DFT results

wurtzite aluminum nitride (P63mc, #186), H_i–Ti_Al, charge -2, spin 1, about Cs symmetry, nucleus: Al with 4 N at 1.82 to 1.91 Å, 3.07 Å from the atom with the most spin, mean of 2 alike by r²SCAN on HSE06 geometries -> quadrupole coupling eQVzz/h of ²⁷Al -4.24 MHz, net spin on the atom (in its Voronoi cell) 0.011 electrons